Simulation summary

At the r2SCAN+rVV10 level, one Al atom on free-standing graphene with a six-atom hole (one ring) whose 6 rim atoms are replaced by O (remark: not checked against measurements; the atom falls into the opening, which then holds it) shows an activation energy for penetration of the sheet from the site where it lands of 0.00 eV.
According to RPBE on r2SCAN+rVV10 geometries, Mg single atom + V_S(top) + V_S(bottom), nearest pair, in free-standing 1T-ZrS2 monolayer (remark: not checked against measurements; the empty opening is metastable) has an activation energy for penetration of the sheet from the site where it lands of 1.54 eV.
At the r2SCAN+rVV10 level, one W atom on unsupported 1H-MoS2 monolayer at 6% biaxial tensile strain with a closest pair of S vacancies split between the two faces (remark: not checked against measurements) shows an activation energy for penetration of the sheet from the site where it lands of 1.23 eV.
At the RPBE on r2SCAN+rVV10 geometries level, lone platinum adatom on suspended monolayer 1H-MoSe2 with one oxygen dopant replacing an Se atom of the upper face (remark: not checked against measurements) shows an E_b(top→bottom) through the sheet, referenced to the landing site of 2.40 eV and an energy barrier for penetration through the sheet from below, measured from the landing site of 2.69 eV.
According to HSE06+rVV10 on r2SCAN+rVV10 geometries, single Cu atom on freestanding monolayer 1H-WSe2 with a V_W defect (remark: not checked against measurements; assumes that the spin changes freely; leaving the opening costs more) has an E_b(top→bottom) through the sheet, referenced to the landing site of 0.10 eV and an energy barrier for penetration through the sheet from below, measured from the landing site of 0.10 eV.
At the rev-vdW-DF2 on r2SCAN+rVV10 geometries level, Pt single atom + V_S(top) + V_S(bottom), nearest pair, in free-standing 1T-TiS2 monolayer (remark: not checked against measurements; the empty opening is metastable) shows an activation energy for penetration of the sheet from the site where it lands of 0.82 eV.
According to r2SCAN+rVV10, an isolated Sn atom on unsupported graphene with a carbon divacancy (remark: not checked against measurements; a trap on the path costs more to leave; the highest hop lies on one face, not in the crossing; leaving the opening costs more) has an activation energy for penetration of the sheet from the site where it lands of 0.39 eV.
At the rev-vdW-DF2 on r2SCAN+rVV10 geometries level, Ti (single atom) / free-standing 1L h-BN with tetravacancy (1 B + 3 adjacent atoms missing) (remark: not checked against measurements; the top is a crossing of two electronic states; leaving the opening costs more; this method shows no barrier at that structure) shows an activation energy for penetration of the sheet from the site where it lands of -0.07 eV.
According to r2SCAN+rVV10, one Li atom on free-standing graphene with a single C vacancy, at 6% biaxial tension (remark: not checked against measurements; leaving the opening costs more) has an activation energy for penetration of the sheet from the site where it lands of 1.15 eV.
At the r2SCAN+rVV10 level, one chromium atom on an unsupported, defect-free monolayer of InSe (remark: not checked against measurements; the top is a crossing of two electronic states) shows an activation energy for penetration of the sheet from the site where it lands of 0.70 eV and an out-of-plane migration barrier through the layer, starting at the deepest site of 0.87 eV.
According to rev-vdW-DF2 on r2SCAN+rVV10 geometries, a single Ir adatom on free-standing pristine monolayer h-BN under 6% biaxial tensile strain (remark: not checked against measurements) has an activation energy for penetration of the sheet from the site where it lands of 2.30 eV.
At the r2SCAN+rVV10 level, single In adatom on a free-standing pristine 1T-ZrS2 monolayer (remark: not checked against measurements; may not be converged) shows an activation energy for penetration of the sheet from the site where it lands of 5.21 eV.